Task: estimate the MACE-MPA-0 (machine-learned potential) result for Ag2ZnGeTe4 (space group I-4).
Answer: bulk modulus 36 GPa

Task: estimate the PBEsol result for AgAuGa2Se4 (space group No. 10).
Answer: mean electronic relative permittivity 5.597 and long-wavelength refractive index (mean over directions) 2.366

Task: estimate the r2SCAN result for LaPtGa (space group No. 194).
Answer: formation energy -1.10 eV/atom

Q: What does PBEsol give for CsIrSe2 (space group No. 194) (at the lattice parameters of CsIrS2)?
A: The lowest optical phonon at the zone centre (negative if imaginary) is 45.42 cm⁻¹, the mean electronic relative permittivity is 11.34 and the long-wavelength refractive index (mean over directions) is 3.367.

Task: estimate the LDA result for BaMg2Cu2 (space group I4/mmm) (+1.5% uniaxial strain along [001]).
Answer: density of states within about 0.2 eV of the Fermi level 0.554 states/eV per atom and uniaxial stress, positive in tension 0.540 GPa

Q: What does r²SCAN+D3(BJ) give for 1T-PtSe2 (space group P-3m1) (+1.5% shear strain between [11-20] and [0001])?
A: The mean distance to the nearest neighbour is 2.511 Å, the shortest distance from Pt to its first shell of neighbours is 2.511 Å and the longest distance from Pt to its first shell of neighbours is 2.515 Å.

Task: estimate the r2SCAN result for CdHg2Se3 (space group No. 156) (remark: without LO-TO splitting).
Answer: highest zone-center phonon 182 cm-1

Task: estimate the PET-OMat-S+D3(BJ) (machine-learned potential) result for 1T-HfSe2 (space group No. 164) (ε_biax = +1.5% in the (0001) plane).
Answer: energy relative to the unstrained cell 4.815 meV/atom and mean in-plane stress, positive in tension 2.046 GPa

Q: What does SevenNet-l3i5 (machine-learned potential) give for SmTlSe2 (space group No. 166)?
A: The volume is 30.8 Å³/atom.

Task: estimate the WC result for AgSO4 (space group No. 2) (ε_biax = +1.5% in the (010) plane).
Answer: density of states within about 0.4 eV of the Fermi level 0.329 states/eV per atom, energy relative to the unstrained cell 0.713 meV/atom and mean in-plane stress, positive in tension 0.608 GPa

Task: estimate the PBEsol result for KGaSnS4 (space group No. 82) (ε_biax = +1.5% in the (001) plane).
Answer: energy relative to the unstrained cell 1.523 meV/atom and mean in-plane stress, positive in tension 0.582 GPa

Task: estimate the PBEsol result for SrCdZn2In (space group Imm2).
Answer: formation energy -0.24 eV/atom